optB86b-vdW predicts that trigonal SnPb$_2$SeTe$_2$(11$\bar{2}$0) [P3m1] (8.9 Å slab) (remark: doubtful: it includes the strain energy of another functional's geometry) has a surface energy of 0.4 J/m².

DFT (r2SCAN) predicts that a neutral vacancy on the Ba sublattice (v$_{Ba}$) (12-fold site) in tetragonal V$_2$Ba$_2$O$_5$ [P4/mmm] (simulation box of 36 atoms) has a mean outward shift of the defect site's first shell of neighbours of 0.053 Å and a largest shift of a host atom of 0.141 Å.

DFT (r2SCAN) predicts that Ni-site Sn (Sn$_{Ni}$) in ilmenite nickel(II) titanate [R$\bar{3}$] (doped with 12.5% tin) (remark: not the ground state) has a theoretical widest gap near the Fermi level of 1.902 eV and a theoretical gap between filled and empty levels of 0.000 eV.

DFT (PBEsol) predicts that a sheet of Zr2TaSnSe8 has a work function of 5.4 eV.

DFT (LDA) predicts that a neutral vacancy on the S sublattice (V$_{S}$) (site 2 of 4) in monoclinic In$_5$CsS$_8$ [C2/m] (28-atom supercell, elemental reference states) (remark: doubtful: it includes the strain energy of another functional's geometry) has a defect formation energy of 2.3 eV.

hybrid DFT (HSE06) gives tetragonal W$_8$V(110) [I4/mmm] (19.9 Å slab) a theoretical band gap of 0.0 eV.

AM05 predicts that Nb-site Mg (Mg$_{Nb}$) in C15 Co$_2$Nb [Fd$\bar{3}$m] (site fraction 1/8) (remark: doubtful: it includes the strain energy of another functional's geometry) has a substitution energy of 1.6 eV.

hybrid DFT (HSE06) predicts that Mg2C [Fm-3m] has a theoretical smallest direct gap of 2.337 eV.

BLYP predicts that tetragonal disilicon carbide(110) [I4$_1$/amd] (4.6 Å slab) has an electron affinity of 4.9 eV.

optB86b-vdW gives trigonal Fe$_2$Si$_3$ [P$\bar{3}$m1] a density of states within about 0.4 eV of the Fermi level of 0.623 states/eV per atom.

DFT (PBEsol) predicts that Zr substituting for Hf in HfAg3S4 [P-43m] (1 in 4) has a density of states within about 0.4 eV of the Fermi level of 0.706 states/eV per atom.

DFT (r2SCAN) gives Cu-site Zn (Zn$_{Cu}$) in rhombohedral CuAgF$_6$ [R$\bar{3}$] (site fraction 1/4) (remark: doubtful: two programs disagree under PBEsol) a net spin moment of the cell of 1 μB.